1. B diffusion along the Σ7 (321)[-111] symmetric tilt grain boundary in bcc W: RPBE (remark: the same calculation in r2SCAN missed its lab check) segregation energy from its most stable site in bulk W (negative if bound) -3.22 eV